Formula & Symmetry & Method & Result \\
\hline
YPtSi & Pnma & PBEsol & density of states within about 0.4 eV of the Fermi level 0.414 states/eV per atom \\
monoclinic Sc$_4$SbTeS$_3$ & Cm & r²SCAN & density of states within about 0.4 eV of the Fermi level 0.322 states/eV per atom; energy of mixing from Sc4SbTe4 and Sc4SbS4 in the C2/m structure 12.00 meV/atom \\